Calculated properties

r2SCAN+U predicts that U2(C2O4)F6·2H2O (C2/c) has an elastic constant (C46) of 4.8 GPa.

r2SCAN meta-GGA gives hexagonal SrYPt2As2 (P63/mmc) an elastic constant (C11) of 193 GPa, an elastic constant (C12) of 119 GPa, an elastic constant (C13) of 49.9 GPa, an elastic constant (C33) of 112 GPa and an elastic constant (C44) of 33.5 GPa.

r2SCAN meta-GGA predicts that Sr2Au2In (P4/mbm) (remark: elastically unstable) has an elastic constant (C11) of 40.5 GPa, an elastic constant (C12) of 56.1 GPa, an elastic constant (C13) of 37.8 GPa, an elastic constant (C33) of 63.8 GPa, an elastic constant (C44) of 25.9 GPa and an elastic constant (C66) of 21.9 GPa.

r2SCAN+rVV10 gives triclinic C6H3CsN2O6 (P-1) an elastic constant (C11) of 25.4 GPa, an elastic constant (C12) of 12.4 GPa, an elastic constant (C13) of 16.2 GPa, an elastic constant (C22) of 44.6 GPa, an elastic constant (C23) of 24.2 GPa and an elastic constant (C33) of 41.3 GPa.

r2SCAN meta-GGA predicts that rhombohedral GaRuF6 (R-3) has an elastic constant (C11) of 87.0 GPa, an elastic constant (C12) of 0.1 GPa, an elastic constant (C13) of 43.5 GPa, an elastic constant (C33) of 113 GPa, an elastic constant (C44) of 66.3 GPa and an elastic constant (C14) of -31.8 GPa.

r2SCAN meta-GGA predicts that orthorhombic RbY2CuS4 (Cmcm) has an elastic constant (C11) of 121 GPa, an elastic constant (C12) of 36.6 GPa, an elastic constant (C13) of 26.3 GPa, an elastic constant (C22) of 89.1 GPa, an elastic constant (C23) of 40.1 GPa and an elastic constant (C33) of 109 GPa.

r2SCAN meta-GGA gives monoclinic NaMgBO3 (C2/c) an elastic constant (C46) of -16.4 GPa.

r2SCAN+rVV10 gives hexagonal La4P3Te (P63/mmc) an elastic constant (C11) of 120 GPa, an elastic constant (C12) of 46.2 GPa, an elastic constant (C13) of 52.4 GPa, an elastic constant (C33) of 117 GPa and an elastic constant (C44) of 54.0 GPa.

r2SCAN meta-GGA gives Ba2FeScAsO3 (P4/nmm) an elastic constant (C11) of 156 GPa, an elastic constant (C12) of 66.3 GPa, an elastic constant (C13) of 53.4 GPa, an elastic constant (C33) of 112 GPa, an elastic constant (C44) of 47.0 GPa and an elastic constant (C66) of 68.4 GPa.

r2SCAN+rVV10 gives CsCuS4 (P212121) an elastic constant (C11) of 86.8 GPa, an elastic constant (C12) of 10.4 GPa, an elastic constant (C13) of 7.2 GPa, an elastic constant (C22) of 29.8 GPa, an elastic constant (C23) of 9.8 GPa and an elastic constant (C33) of 32.7 GPa.

r2SCAN meta-GGA predicts that Ca3AgZn3 (C2/m) has an elastic constant (C46) of 1.5 GPa.

r2SCAN meta-GGA predicts that Pd4In3Ga (R3) has an elastic constant (C11) of 181 GPa, an elastic constant (C12) of 101 GPa, an elastic constant (C13) of 94.7 GPa, an elastic constant (C33) of 191 GPa, an elastic constant (C44) of 34.6 GPa and an elastic constant (C14) of 5.3 GPa.